Formula, Case, Functional, Remark, Result
"Si(100)-(2×1) slab fully H-capped at the dimers, one H per dimer atom", "etch step (*O)(*Si)(*SiH)SiF + HF(g) → (*O)(*SiH)SiF2 + *SiH (HF breaking the Si-Si back bond; O inserted in one of its back bonds), 1.18 nm² cell", rev-vdW-DF2//r²SCAN+rVV10, r2SCAN+rVV10 missed its lab check on barriers, barrier height measured from the adsorbed state 1.57 eV; ETS − E_separated reactants 1.20 eV; energy barrier for the back reaction 2.58 eV
Si₀.₅Ge₀.₅(100)-(2×1) with the dangling bond of each dimer atom saturated by one H, "reaction Ge-H* + Si2H6 → Ge-SiH2(SiH3)* + H2, 1.22 nm² cell", rev-vdW-DF2//r²SCAN+rVV10, r2SCAN+rVV10 missed its lab check on barriers; one random arrangement of the alloy, barrier height measured from the adsorbed state 1.76 eV; energy of the transition state with respect to the separated reactants 1.41 eV
(0001)-oriented α-quartz (SiO₂) with 9.7 × 10¹⁴ geminal surface hydroxyls per cm², "etch step (*O)2SiF2 + CH3F(g) → (*O)SiF3 + *OCH3 (CH3F breaking the Si-O back bond), 1.44 nm² cell", HSE06-D3(BJ)//r²SCAN+rVV10, r2SCAN+rVV10 missed its lab check on barriers, barrier height ΔE‡ above the adsorbed pre-reaction complex 3.52 eV; energy of the transition state with respect to the infinitely separated reactants 3.12 eV; reverse barrier from an intermediate 1.54 eV
amorphous Al2O3 with 7.2 OH per nm², "reaction OH* + EtOH → OEt* + H2O (EtOH = ethanol), 1.11 nm² cell", ωB97M-V//r²SCAN+rVV10, r2SCAN+rVV10 missed its lab check on barriers; one patch of a glass that a learned potential made; the slab has a lower form, barrier height measured from the adsorbed state 1.06 eV; energy of the transition state with respect to the separated reactants -0.13 eV
a-HfO₂ with an OH site density of 6.7 sites/nm², "reaction OH* + ethanedithiol → C2H5S2* + H2O (ethanedithiol = 1,2-ethanedithiol), 1.19 nm² cell", ωB97M-V//r²SCAN+rVV10, r2SCAN+rVV10 missed its lab check on barriers; a lower path may exist; one patch of a glass that a learned potential made, barrier height measured from the adsorbed state 0.71 eV; energy of the transition state with respect to the separated reactants -0.50 eV
amorphous Si3N4 with 4.3 NH2 and 4.3 NH per nm², "reaction [C5H8O2]H* + RuO4 → [C5H8O2]ORuO2(OH)* at a full inhibitor layer of pivalic acid (bound by tBuCOOH + NH2* → C5H9O2* + NH3; 3.4 per nm²), 1.16 nm² cell", HSE06-D3(BJ)//r²SCAN+rVV10, not checked against measurements; an unconfirmed saddle; its edge-sharing tetrahedra may be unusually reactive; its electronic state is in doubt; one patch of a glass that a learned potential made; the slab has a lower form, barrier height measured from the adsorbed state 1.12 eV
"Ge(100)-(2×1), with one Cl on each dimer atom", "etch step (*Ge)2GeCl2 → the surface without it + GeCl2(g) (GeCl2 leaving; once the site has reacted with 1 HCl), 1.28 nm² cell", rev-vdW-DF2//r²SCAN+rVV10, r2SCAN+rVV10 missed its lab check on barriers; a lower path may exist; includes the strain of a crowded layer, "Ea 0.76 eV; reverse barrier from an intermediate 0.44 eV; max_(i<j) (Ej − Ei) along the reaction path, including desorption 1.06 eV"
hydrogenated amorphous silicon nitride (SiN:H) with 20% H (modelled as Si44N62H26), "reaction Si-N + H2S → Si-SH + H-N of one molecule with one Si-N bond, at one 1.79 Å bond picked for a low transition state, with the attacked Si bonded to 1 H and 3 N, and the leaving N to 1 H and 2 Si at angles of 119° and 126° to the bond", rev-vdW-DF2 on r²SCAN+rVV10 geometries, "barely checked against measurements; the glass is a bond-switching model; probably about 0.2 eV too low, to judge by coupled cluster on molecules", activation barrier ΔE‡ referenced to the molecule's most stable precursor state at the bond 0.45 eV